First-principles data

With PBEsol, we obtain for B2NP (P-4m2) (+3% biaxial strain in the (110) plane, other dimensions held) a strain energy of 26.89 meV per atom and an average in-plane stress (σ_xx + σ_yy)/2 (tensile > 0) of 15.98 GPa.

Calculations on PoGa2S4 (I4/m, no. 87) with rVV10+SOC yield a single-crystal elastic constant C44 of 14.63 GPa, a highest phonon frequency at q = 0 for the cell used in the calculation of 370.6 cm⁻¹, a ν (Hill average) of 0.196, a v_L (polycrystal) of 3.265 km/s, a polycrystalline shear wave velocity of 2.007 km/s and a Debye characteristic temperature from elastic data of 225.5 K.

Calculations on CrTiCoSi (F-43m, no. 216) with RPA@PBEsol (remark: doubtful: it includes the strain energy of another functional's geometry) yield a ΔE_f of -0.34 eV per atom.

With PBEsol, we obtain for Ag5Li (Pmmm, no. 47) a bulk modulus B of 95 GPa.